{"formula": "Hf4C2SbAs", "sg": "P-6m2, hexagonal", "xc": "r2SCAN", "field gradient Vzz (As) [×10²¹ V/m²]": -1.72, "field gradient's asymmetry (As)": 0.00, "quadrupole coupling size (As) [MHz]": 12.9, "highest NQR line (As) [MHz]": 6.45}
{"formula": "KFeTiSe3", "sg": "P21/m, monoclinic", "xc": "r2SCAN", "field gradient Vzz (K) [×10²¹ V/m²]": -1.19, "field gradient's asymmetry (K)": 0.59, "quadrupole coupling size (K) [MHz]": 1.74, "highest NQR line (K) [MHz]": 0.918, "field gradient Vzz (Fe) [×10²¹ V/m²]": -2.20, "field gradient's asymmetry (Fe)": 0.66}